diffusion of the interstitial Cu along the Σ17 (410)[001] symmetric tilt grain boundary in rock-salt TiN was studied in RPBE (remark: not checked against measurements), where its migration energy along [001] equals 0.43 eV.
an added nitrogen atom in amorphous Ti$_{35}$Al$_{15}$N$_{50}$ (mean over cells, no tunneling) was studied in PBEsol + harmonic transition-state theory on rescaled r²SCAN geometries and vibrations (remark: not checked against measurements; an unconverged hop may be higher; exchange with the host's own atoms wasn't searched, and may be easier; for H in metallic glasses such barriers are mostly above the measured ones; a learned potential made the glass; may be off by several orders of magnitude), where its log10 diffusivity (m²/s, 25 °C) equals -64.0, its log10 diffusivity (m²/s, 100 °C) equals -52.5 and its log10 diffusivity (m²/s, 400 °C) equals -32.0.